{"formula": "tetragonal MnZnCo₂Se₄ (manganese zinc cobalt selenide)", "sg": "P-42m", "xc": "v2-sregTM", "magnetic moment per atom [μ_B/atom]": 1.28}
{"formula": "rhombohedral SiH", "sg": "R-3m", "xc": "r²SCAN+D3(BJ)", "cell length a [Å]": 3.865, "unit-cell parameter c [Å]": 14.60, "theoretical density [g/cc]": 1.535, "average nearest-neighbor distance [Å]": 1.487}
{"formula": "monoclinic Ga₂Te₂Se", "sg": "Cm", "xc": "r²SCAN+D3(BJ)", "remark": "doubtful", "hole conductivity effective mass (directional harmonic mean) [mₑ]": 0.475}
{"formula": "tetragonal intermetallic Ta₂V₂WMn", "sg": "P4mm", "xc": "DFT (PBEsol)", "remark": "without LO-TO splitting", "top zone-centre optical mode [cm-1]": 312}
{"formula": "Ca2Sn3Zn", "sg": "P1", "xc": "hybrid DFT (HSE06)", "remark": "doubtful: this method may have relaxed the cell to another structure than the given one", "N(E) within ~0.4 eV of EF [states/eV per atom]": 0.341}
{"formula": "Sc2ZrGa", "sg": "P4/mmm", "xc": "optB86b-vdW", "N(E) within ~0.2 eV of EF [states/eV per atom]": 0.968, "mean Fermi velocity ⟨vF⟩ [10⁵ m/s]": 2.795}
{"formula": "CaMn2Sn2", "sg": "I4/mmm", "case": "on the lattice of BaMn2Sn2", "xc": "hybrid DFT (HSE06)", "remark": "without LO-TO splitting", "top zone-centre optical mode [cm-1]": 181}
{"formula": "IrAuSn4", "sg": "P4/mmm", "xc": "DFT (r2SCAN)", "product of resistivity and electron mean free path along the c direction [10⁻¹⁶ Ω m²]": 13.50}
{"formula": "tetragonal intermetallic CrNi₄", "sg": "I4/m", "xc": "PET-OMat-S (machine-learned potential)", "formation energy per atom [eV atom⁻¹]": -0.02}
{"formula": "tetragonal Rb₂MoCl₄Br₂", "sg": "I4/mmm", "xc": "HISS", "theoretical energy band gap [eV]": 2.23}
{"formula": "monoclinic intermetallic Hf₂ZrIr₆Pt₃", "sg": "C2/m", "xc": "DFT (r2SCAN)", "theoretical energy band gap [eV]": 0.00}
{"formula": "Si4GeSn3", "sg": "Cm", "case": "-3% uniaxial strain along [100], other dimensions held", "xc": "PBEsol+SOC", "N(E) within ~0.2 eV of EF [states/eV per atom]": 0.052}
{"formula": "hexagonal MgTiAu₂Si₂ (magnesium titanium gold silicide)", "sg": "P-6m2", "xc": "PBEsol+DMFT", "theoretical energy band gap [eV]": 0.00}
{"formula": "orthorhombic Lu₂S₂Te", "sg": "Immm", "xc": "hybrid DFT (HSE06)", "theoretical energy band gap [eV]": 2.47}
{"formula": "tetragonal intermetallic HfAu₄", "sg": "I4/m", "case": "+1% uniaxial strain along [001]", "xc": "DFT-LDA", "remark": "without LO-TO splitting", "top zone-centre optical mode [cm-1]": 161}
{"formula": "tetragonal intermetallic Ag₅Al", "sg": "P4/mmm", "case": "+1.5% uniaxial strain along [100]", "xc": "PET-OMAD-S (machine-learned potential)", "lowest Γ-point phonon frequency excluding acoustic modes (imaginary reported as negative) [cm-1]": 55.93}
{"formula": "trigonal BaTaNbF₆ (barium tantalum niobium fluoride)", "sg": "P312", "xc": "HISS+SOC", "V/N [Å³ per atom]": 15.0}
{"formula": "monoclinic Na₂S₅ (sodium pentasulfide)", "sg": "C2/m", "xc": "SevenNet-l3i5 (machine-learned potential)", "bulk elastic modulus [GPa]": 24}
{"formula": "tetragonal ZrNbCN", "sg": "P4/mmm", "xc": "hybrid DFT (HSE06)", "remark": "doubtful: it includes the strain energy of another functional's geometry", "formation energy per atom [eV atom⁻¹]": -1.21}
{"formula": "Sc6AlGaSi4", "sg": "C2/m", "xc": "vdW-DF3-opt2", "N(E) within ~0.4 eV of EF [states/eV per atom]": 0.561, "mixing energy relative to Sc₃AlSi₂ and Sc₃GaSi₂ in the Immm structure [meV per atom]": 0.096}
{"formula": "triclinic NiSe₆IBr", "sg": "P1", "xc": "vdW-DF", "V/N [Å³ per atom]": 29.9}
{"formula": "tetragonal intermetallic Pd₃Au", "sg": "I4/mmm", "xc": "DFT (r2SCAN)", "remark": "without LO-TO splitting", "top zone-centre optical mode [cm-1]": 200}
{"formula": "tetragonal GaAlN₂ (gallium aluminum nitride)", "sg": "P4/nmm", "xc": "DD-RSH-CAM", "theoretical energy band gap [eV]": 4.00}
{"formula": "anti-CdI2-type Ti2O", "sg": "P-3m1", "case": "-2% uniaxial strain along [1-100]", "xc": "GFN1-xTB (tight binding)", "V/N [Å³ per atom]": 12.4}